DFT results

When SrBeBiH (P-3m1) is calculated with r2SCAN, the net magnetic moment μ is 0.00 μB per atom. We ran HSE06+D3 on Li2Cd2S3 (R-3m) and found that its net magnetic moment μ is 0.00 μB per atom.